Calculated properties

| Formula | Space group | System | Theory | Remark | Result |
|---|---|---|---|---|---|
| polar orthorhombic hafnium oxide | Pca2$_{1}$, #29 | complex of La incorporated on the Hf sublattice and Si incorporated on the Hf sublattice | HSE06 | the host may rearrange around La_Hf–Si_Hf(+2); the host may rearrange around La_Hf(+2) | complex binding energy (energy released on pairing) for Fermi level at the host's own trapped hole's level 0.42 eV |
| IGZO | P2/m, #10 | complex of Mg incorporated on the Zn sublattice and an O monovacancy, an ordered alloy | r²SCAN | - | complex binding energy (energy released on pairing) for ($\mathrm{Mg_{Zn}}$–$\mathrm{V_{O}}$)$^{2+}$ formed from $\mathrm{Mg_{Zn}}^{0}$ + $\mathrm{V_{O}}^{2+}$ -0.35 eV; complex binding energy (energy released on pairing) for ($\mathrm{Mg_{Zn}}$–$\mathrm{V_{O}}$)$^{0}$ formed from $\mathrm{Mg_{Zn}}^{0}$ + $\mathrm{V_{O}}^{0}$ -0.44 eV |
| monoclinic zirconia | P2$_{1}$/c, #14 | complex of Si incorporated on the Zr sublattice and Si incorporated on the Zr sublattice | HSE06 | some electrons of Si_Zr–Si_Zr(-2) may be the host's own | complex binding energy (energy released on pairing) for ($\mathrm{Si_{Zr}}$–$\mathrm{Si_{Zr}}$)$^{2-}$ formed from $\mathrm{Si_{Zr}}^{-}$ + $\mathrm{Si_{Zr}}^{-}$ 0.95 eV |
| HZO | Pc, #7 | complex of Al incorporated on the Hf sublattice and F incorporated on the O sublattice, an ordered alloy | HSE06 | the host may rearrange around Al_Hf(+1) | complex binding energy (energy released on pairing) for Fermi level at the host's own trapped hole's level 0.05 eV |
| θ-alumina | - | complex of F incorporated on the O sublattice and N incorporated on the O sublattice | r²SCAN | - | complex binding energy (energy released on pairing) for ($\mathrm{F_{O}}$–$\mathrm{N_{O}}$)$^{2+}$ formed from $\mathrm{F_{O}}^{+}$ + $\mathrm{N_{O}}^{+}$ -0.48 eV; complex binding energy (energy released on pairing) for ($\mathrm{F_{O}}$–$\mathrm{N_{O}}$)$^{+}$ formed from $\mathrm{F_{O}}^{+}$ + $\mathrm{N_{O}}^{0}$ 0.07 eV; complex binding energy (energy released on pairing) for ($\mathrm{F_{O}}$–$\mathrm{N_{O}}$)$^{0}$ formed from $\mathrm{F_{O}}^{+}$ + $\mathrm{N_{O}}^{-}$ 0.88 eV; complex binding energy (energy released on pairing) for ($\mathrm{F_{O}}$–$\mathrm{N_{O}}$)$^{2-}$ formed from $\mathrm{F_{O}}^{-}$ + $\mathrm{N_{O}}^{-}$ 0.11 eV |
| alpha-quartz silica | - | complex of N incorporated on the O sublattice and a Na interstitial defect | HSE06 | the host may rearrange around N_O–Na_i(-2); some electrons of N_O–Na_i(-2) may be the host's own; the host may rearrange around Na_i(-1) | complex binding energy (energy released on pairing) for E$_{F}$ at the CBM -0.09 eV |
| silicon | - | complex of a substitutional Zn dopant and a Li interstitial defect | HSE06 | - | complex binding energy (energy released on pairing) for ($\mathrm{Zn_{Si}}$–$\mathrm{Li_{i}}$)$^{0}$ formed from $\mathrm{Zn_{Si}}^{-}$ + $\mathrm{Li_{i}}^{+}$ 0.77 eV; complex binding energy (energy released on pairing) for ($\mathrm{Zn_{Si}}$–$\mathrm{Li_{i}}$)$^{-}$ formed from $\mathrm{Zn_{Si}}^{2-}$ + $\mathrm{Li_{i}}^{+}$ 1.16 eV |
| 2H-tungsten diselenide | - | complex of Cl incorporated on the Se sublattice and Mo incorporated on the W sublattice | HSE06 | - | complex binding energy (energy released on pairing) for ($\mathrm{Cl_{Se}}$–$\mathrm{Mo_{W}}$)$^{+}$ formed from $\mathrm{Cl_{Se}}^{+}$ + $\mathrm{Mo_{W}}^{0}$ 0.05 eV; complex binding energy (energy released on pairing) for ($\mathrm{Cl_{Se}}$–$\mathrm{Mo_{W}}$)$^{0}$ formed from $\mathrm{Cl_{Se}}^{0}$ + $\mathrm{Mo_{W}}^{0}$ 0.32 eV |
| alpha-quartz GeO2 | P3121 | Hf on Ge's site next to interstitial H | r²SCAN | the host may rearrange around Hf_Ge–H_i(-1); the host may rearrange around H_i(-1) | complex binding energy (energy released on pairing) for ($\mathrm{Hf_{Ge}}$–$\mathrm{H_{i}}$)$^{-}$ formed from $\mathrm{Hf_{Ge}}^{0}$ + $\mathrm{H_{i}}^{-}$ 0.58 eV |
| gallium nitride | - | complex of Si incorporated on the Ga sublattice and a N monovacancy | r²SCAN | - | complex binding energy (energy released on pairing) for ($\mathrm{Si_{Ga}}$–$\mathrm{V_{N}}$)$^{2+}$ formed from $\mathrm{Si_{Ga}}^{+}$ + $\mathrm{V_{N}}^{+}$ -1.31 eV; complex binding energy (energy released on pairing) for ($\mathrm{Si_{Ga}}$–$\mathrm{V_{N}}$)$^{+}$ formed from $\mathrm{Si_{Ga}}^{+}$ + $\mathrm{V_{N}}^{0}$ -0.56 eV; complex binding energy (energy released on pairing) for ($\mathrm{Si_{Ga}}$–$\mathrm{V_{N}}$)$^{0}$ formed from $\mathrm{Si_{Ga}}^{+}$ + $\mathrm{V_{N}}^{-}$ -0.19 eV |
| monoclinic gallium oxide | - | complex of Cl incorporated on the O sublattice and N incorporated on the O sublattice | HSE06 | - | complex binding energy (energy released on pairing) for E$_{F}$ at midgap 0.30 eV; complex binding energy (energy released on pairing) for E$_{F}$ at the CBM 0.68 eV; complex binding energy (energy released on pairing) for neutral defects 2.39 eV |
| c-indium oxide | - | complex of Ge incorporated on the In sublattice and N incorporated on the O sublattice | PBE0 | - | complex binding energy (energy released on pairing) for ($\mathrm{Ge_{In}}$–$\mathrm{N_{O}}$)$^{3+}$ formed from $\mathrm{Ge_{In}}^{+}$ + $\mathrm{N_{O}}^{2+}$ 0.42 eV; complex binding energy (energy released on pairing) for ($\mathrm{Ge_{In}}$–$\mathrm{N_{O}}$)$^{0}$ formed from $\mathrm{Ge_{In}}^{+}$ + $\mathrm{N_{O}}^{-}$ 0.60 eV |